Simulation summary

## Pd6Pt5Cu (Cmmm)
r²SCAN results
L*: 89
a* (CIELAB colour): 1
CIELAB b*: 4
C*ab: 4